First-principles data

With ωB97X-D3(BJ), we obtain for the transition state of the gas-phase ligand exchange WH2Cp2 + Al(CH3)3 → WH(CH3)Cp2 + AlH(CH3)2 (on the singlet surface) a distance between the W and H atoms of the bond being broken of 2.52 angstrom, a W–H Mayer BO (bond being broken) of 0.26, a distance between the Al and C atoms of the bond being broken of 2.06 angstrom, an Al–C Mayer BO (bond being broken) of 0.76, a W···C separation in the nascent bond of 2.92 angstrom and a Mayer bond order between the bond-forming W and C atoms of 0.37.
With DFT-r2SCAN, we obtain for a B substitutional next to an O interstitial (B_Si–O_i) in diamond cubic Si (defect charge -1, near-Cs geometry, strictly C1) a mean O–Si distance over 2 neighbors of the defect O atom in a 64-site cell with one k-point of 1.611 angstrom, a mean B–Si distance over 4 neighbors of the defect B atom in a 64-site cell with one k-point of 2.068 angstrom and a net μ_spin of 0 Bohr magnetons.
Calculations on N2 on the siloxane-terminated α-quartz SiO2(0001) surface (non-dissociative adsorption, θ = 0.70 nm⁻²) with r2SCAN+rVV10 (remark: not checked against measurements) yield a ΔE_ads (negative means binding) of -0.11 eV.
With r2SCAN ΔSCF, we obtain for the nearest metal to an H on metal at interstitial H (charge -1) in amorphous In-Ga oxide (In:Ga = 1:1) (remark: not checked against measurements; a learned potential made the glass; some sites include a lasting rearrangement of the glass; most sites probably have a lower form) a Ga 2p ΔBE spread (1σ over the 10 selected sites that are Ga) of 0.18 eV and an In 3d ΔBE spread (1σ over the 6 selected sites that are In) of 0.34 eV.
Calculations on a pair of neutral F and Fe atoms in vacuum (classical trajectories on the repulsive branch of the lowest potential curve found, at the stated c.m. energy) with scalar-relativistic CCSD(T) (remark: not checked against measurements) yield a momentum-transport cross section for collisions at 100 eV of 2.20 Å², a momentum-transport cross section for collisions at 300 eV of 1.24 Å², a momentum-transport cross section for collisions at 1000 eV of 0.620 Å² and a momentum-transport cross section for collisions at 3000 eV of 0.277 Å².
With DFT-r2SCAN, we obtain for a V_O+2H complex in a-InGaZnO (In:Ga:Zn = 1:1:4) (avg. over sites) (remark: a learned potential made the glass; not checked against measurements; the RPA puts such levels lower in energy) a (2+/0) thermodynamic transition level below the conduction band edge of -0.61 eV and a thermodynamic transition level ε(+2/0) measured downwards from the CBM, after any downhill hop in each charge state of -0.54 eV.
With DFT-PBEsol, we obtain for scandium-doped HfO2 in the polar Pca2_1 phase, Sc on 18.8% of cation sites with compensating V_O on 4.69% of O sites (fully relaxed, one Hf26Sc6O61 special quasirandom structure (SQS), single-domain, x_1 along the long axis and x_3 along P, with P referenced to fluorite) (remark: not checked against measurements; the polar phase is strongly distorted; a more distorted form of the stress-free polar phase is lower; functionals disagree widely) a piezoelectric modulus e33 of 0.54 C/m².
With scalar-relativistic CCSD(T), we obtain for an isolated pair of neutral Mg and Se atoms (lowest electronic state found, relative to the separate atoms) (remark: not checked against measurements) an interatomic potential at 0.2 Å of 7822.6 eV, an interatomic potential at 0.25 Å of 4917.8 eV, an interatomic potential at 0.3 Å of 3219.6 eV, an interatomic potential at 0.35 Å of 2182.2 eV, an interatomic potential at 0.4 Å of 1530.8 eV and an interatomic potential at 0.45 Å of 1111.3 eV.
With r2SCAN+rVV10, we obtain for the 180° domain wall on (010) in polar orthorhombic (Pca21) HfO2 (with the tetragonal pattern kept and the polar layers in register) an average bond length of Hf in the domain interior of 2.143 angstrom, a mean bond length d_av of Hf in the domain-wall layer of 2.160 angstrom and a ⟨d(Hf)⟩, saddle point of wall motion of 2.200 angstrom.
With DFT-r2SCAN, we obtain for a Ga atom (bonded to 5 O; to 4 O without the defect; 2.95 Å from the defect) at interstitial H (charge -1; as a hydroxyl; nearest metals Zn at 2.6 Å, In at 2.7 Å, In at 2.7 Å, In at 2.7 Å and In at 2.9 Å) in amorphous InGaZnO4 (cooled at 270 K/ps) (remark: not checked against measurements; a learned potential made the glass; it may ionize in a larger cell; metals trap two of the electrons, and in HSE06 such forms are almost never as stable as charge +1; without the cell's charged background, about 0.2 eV higher per unit of positive charge; with the core hole its sign may differ) an initial-state Ga 1s core-level shift (CLS) from the mean Ga binding energy in the defect-free film of -0.22 eV and an initial-state chemical shift of the Ga 1s XPS binding energy from the same atom's defect-free value of -0.11 eV.
Calculations on SiCl2F* on the Si-terminated hexagonal MoSi2(10-11) surface with rev-vdW-DF2 yield a smallest bond length between Si of the adsorbate and Mo of the surface of 2.56 angstrom, a length of the F–Si bond in the adsorbed state of 1.65 angstrom and a longest Si-Cl bond length in the adsorbate of 2.13 angstrom.
Calculations on O vacancy with added Cl near the amorphous Al2O3/amorphous InGaZnO4 interface (6.4 Å from interface 1 on the amorphous InGaZnO4 side) with DFT-HSE06 (remark: one site in one model; shallow levels aren't counted; includes a wider rearrangement of the stack) yield an equilibrium trap charge state with E_F at E_v of a-InGaZnO4 of 3 e and a charge state of lowest formation energy at the conduction band minimum of amorphous InGaZnO4 of 1 e.
With r2SCAN+rVV10, we obtain for Mo(CO)6 on unpassivated InP(110) (non-dissociative adsorption, θ = 0.68 nm⁻²) a surface deformation energy of 0.01 eV, a deformation energy of the adsorbate of 0.02 eV, an interaction energy of the deformed adsorbate and surface of -0.67 eV and an E_c^nl contribution to E_ads of -0.37 eV.
Calculations on an O atom (neighbours Ga at 1.78 Å (which has 3 O), Zn at 1.90 Å (4 O), In at 2.10 Å (5 O); 2.86 Å from the defect) at an O vacancy (charge +1; the missing O was bonded to 1 In and 2 Ga; nearest metals Ga at 1.8 Å, Ga at 1.8 Å, In at 2.3 Å, Zn at 3.1 Å and Ga at 3.4 Å) in amorphous In-Ga-Zn-O (In:Ga:Zn = 1:1:2) with DFT-r2SCAN (remark: a learned potential made the glass; this form is never the stable one in HSE06) yield a spin-up minus spin-down s-electron count in the atomic PAW sphere of 0.003 electrons and an atomic p spin population (PAW sphere) of 0.046 electrons.
Calculations on the etch step *NH + HF(g) → F (on 1 Si) + *NH-H (HF splitting its H-F bond; once the site has reacted with 1 HF) on bare β-Si3N4(0001) (1.50 nm² cell) with HSE06-D3(BJ)//r2SCAN+rVV10 (remark: not checked against measurements; the surface is metastable, as it has a lower form) yield a ΔE_ads prior to reaction (< 0 when bound) of -0.53 eV and a reaction energy ΔE_r (product relative to isolated reactants) of -2.65 eV.
Calculations on the C54 TiSi2(001) / 7 atomic planes of N-terminated rock-salt TiN(111) / hcp Ru(0001) junction (layers given bottom to top with 3, 7 and 9 surface cells, strained no more than 2.7%, close-packed directions each rotated from the preceding crystal's by 18° then 19°, cell chosen with a < b < c) with PBEsol + Landauer transport (remark: the same calculation in r2SCAN missed its lab check on sharp joins of pure metals; an idealized interface) yield a Sharvin-corrected specific resistance of 3.04 fΩ m², a mean electron reflectivity (incidence from the lower TiSi2) of 56.5 %, a mean electron reflectivity seen from the upper Ru of 86.1 % and an area-normalised Landauer conductance, G/A of 0.2348 ×10¹⁵ S/m².
With ωB97M-V/SMD//B3LYP-D4 with no outer waters, we obtain for [Zn(C3H2O4)2(H2O)]2− in water (trigonal bipyramidal, singlet, ligand bound by 4 carboxyl O; ligand, in any protonation state: malonate) a lowest Zn–O(carboxyl) Wiberg bond index of 0.13, a highest Zn–O(carboxyl) Wiberg bond order of 0.15 and a WBI(Zn–OH₂) of 0.10.
With CCSD(T)//PBE0-D3(BJ), we obtain for the gas-phase reaction GaMe(NMe2)2 → GaMe(NMe2) + NMe2 (remark: not checked against measurements) an enthalpy of bond dissociation at 298 K of 322.5 kJ/mol.
Calculations on the B-O bond-breaking reaction of water with the borosilicate glass model B(OH)F-OSi(OH)3 in aqueous solution (aided by H3PO4) (associative pathway, 3 additional explicit waters, etchant concentration 1 mol/L) with LC-ωPBE-D3(BJ)/SMD//B3LYP-D4 (remark: this method missed its lab check; the change with temperature is unreliable) yield a log10 k (Eyring, per bond, k in s⁻¹, 80 °C, 1 M etchant) of 3.4 and a log10 k (Eyring, per bond, k in s⁻¹, 160 °C, 1 M etchant) of 3.1.
With DFT-PBEsol, we obtain for the band of the Al-As stretch of AsH bonded to Al and C (mixed with the motion of the slab's own bonds; one mode per cell) at the reacting site after the step AsH2C(CH3)3(g) → AsHC(CH3)3* + H* (at two bonded surface atoms (bare Al and bare As)) on clean AlAs(110) (1.4 nm² per periodic cell) (remark: the product may have lower forms) an average bond length for the stretching mode of 2.470 angstrom.
With DFT-r2SCAN, we obtain for a Zn atom (bonded to 4 O; 3.82 Å from the defect) at an O vacancy holding one H (charge +1; as H on metal; the missing O was bonded to 2 Ga and 1 Zn; nearest metals Ga at 1.8 Å, Zn at 1.9 Å, Zn at 2.5 Å, Ga at 3.2 Å and Zn at 3.6 Å) in amorphous Ga-Zn oxide (Ga:Zn = 1:2) (remark: not checked against measurements; a learned potential made the glass; includes a lasting rearrangement of the glass; without the cell's charged background, about 0.2 eV higher per unit of positive charge; with the core hole its sign may differ) an initial-state Zn 1s core-level shift (CLS) from the mean Zn binding energy in the defect-free film of 0.36 eV and an initial-state chemical shift of the Zn 1s XPS binding energy from the same atom's defect-free value of 0.18 eV.
With RPA@PBEsol//r2SCAN+rVV10, we obtain for the reaction 1/2 Br2(g) → Br(surface) on initially bare Si0.5Ge0.5(100), with buckled dimers (p(2×2)), after adsorbing 13.1 Br per nm² (1.23 nm² cell) (remark: r2SCAN+rVV10 missed its lab check on metals; a rebuilt layer, which a real surface needn't reach; one random arrangement of the alloy) an average reaction energy from zero to this coverage of -1.50 eV.
With r2SCAN ΔSCF, we obtain for the O atom (of those within 4 Å) whose 1s level changes most at an O vacancy holding one H (charge +1) in amorphous gallium zinc oxide with an atomic Ga:Zn ratio of 5:1 (remark: not checked against measurements; a learned potential made the glass; without the cell's charged background, about 0.2 eV higher per unit of positive charge; some sites include a lasting rearrangement of the glass) a site-averaged O 1s CLS (6 sites, site BE minus mean O BE in the defect-free film) of 0.02 eV, a lowest O 1s core-level shift among 6 sites, relative to the mean O 1s binding energy of the defect-free film of -0.77 eV and an O 1s core-level binding energy shift relative to the O average in the defect-free film (maximum over 6 sites) of 1.08 eV.
With DFT (LDA), we obtain for orthorhombic Pca21 HfO2 in which Y atoms clustered next to one another take 12.5% of the metal sites and 3.12% of the O atoms are removed to balance the charge (zero external stress, Hf28Y4O62 periodic cell, one domain, index 1 for the long axis and 3 for the polar axis, pointing along P relative to fluorite) (remark: not checked against measurements) a piezoelectric modulus e31 of -0.04 C/m², a piezoelectric modulus e32 of -0.81 C/m², a piezoelectric modulus e15 of 0.30 C/m² and a piezoelectric modulus e24 of 0.81 C/m².
Calculations on the reaction TiF* + H* → Ti* + HF* on Al-terminated γ-TiAl(110) with rev-vdW-DF2 (remark: this method puts whole depositions too far uphill) yield an energy change of the surface reaction, each species adsorbed on its own of 2.52 eV.
Calculations on the reaction CoCp(CO)2 → Co(C5H5)(CO)* + CO* (CoCp(CO)2 = dicarbonyl(cyclopentadienyl)cobalt) at a full inhibitor layer of (dimethylamino)trimethylsilane (bound by SiMe3(NMe2) → SiC5H14N* + ½ H2; 1.9 per nm²), less one molecule per cell, on bare Ru(0001) slab (in-plane cell area 1.57 nm²) with r2SCAN+rVV10 (remark: not checked against measurements) yield an energy of the transition state with respect to the separated reactants of -3.21 eV and a reaction energy with the products still adsorbed, referenced to the separated reactants of -3.56 eV.
Calculations on a pair of neutral Ti and Co atoms in vacuum (zero of energy at infinitely separated atoms, lowest electronic state obtained) with scalar-relativistic Hartree-Fock (remark: not checked against measurements) yield an interatomic potential at 0.5 Å of 1070.6 eV, an interatomic potential at 0.6 Å of 540.7 eV, an interatomic potential at 0.7 Å of 289.3 eV, an interatomic potential at 0.8 Å of 165.2 eV, an interatomic potential at 0.9 Å of 99.40 eV and an interatomic potential at 1 Å of 61.64 eV.
With PBE0-D3(BJ)//ωB97X-D3(BJ), we obtain for the gas-phase dissociation RhI → Rh + I (remark: not checked against measurements; includes a large, rough spin-orbit shift; a ground state's spin is unsure; an atom's spin-orbit lowering may be too small) a ΔE_diss(0 K) of 2.66 eV.
With DFT-r2SCAN, we obtain for B on Ga's site next to F on N's site in wurtzite GaN (space group P63mc) (charge +2, Cs symmetry, local vibrational mode: the 7th highest of 9, in a phonon gap) a mode kinetic energy fraction on the defect B of 0.25, a mode kinetic energy fraction on N at 1.53 Å from the defect B atom (higher value of 2 such neighbors) of 0.20, a squared amplitude of the normalised mass-weighted eigenvector on one N atom at a distance of 1.52 Å from the defect B of 0.18, a fractional contribution to the mode's kinetic energy from the smaller contributor of 2 nitrogen atoms 1.53 Å from the defect's boron of 0.17 and a polar angle θ of the displacement relative to c (defect B) of 51 degrees.
Calculations on the aqueous conversion of [LaF(H2O)8]²⁺ (capped square antiprismatic, singlet) to [LaF(H2O)7]²⁺ (dodecahedral, singlet) (equation balanced using liquid H2O) with r2SCAN-D4/SMD//B3LYP-D4 with no outer waters (remark: not checked against measurements) yield a standard Gibbs energy change (ΔG°, 25 °C) of -0.4 kJ/mol.
With PBEsol ΔSCF on r2SCAN+rVV10 geometries, we obtain for an N atom (in C2H6N; bonded to 2 C, and to Al of the surface) of reacted SiMe2(NMe2)2 (split into C4H12NSi (on Al and O) and C2H6N (on Al)) on clean (0001)-oriented α-Al2O3 surface (surface coverage 0.73 nm⁻²) (remark: not checked against measurements; other products may be lower) a N 1s core-electron binding energy shift (ΔCEBE) from N with 2 C and one Si as bonded neighbors in an isolated Me2Si(NMe2)2 molecule of -1.61 eV.
With rev-vdW-DF2, we obtain for an ordered monolayer of the thiol C12H26S (R-SH → RS* + ½ H2, R = dodecyl) on unmodified rhodium (111) (packing density 4.6 molecules/nm², 2 per supercell) (remark: this kind of calculation missed its lab check) an adlayer thickness from the outermost atom of the uncoated surface to that of the adsorbates, disregarding hydrogen of 14.2 angstrom.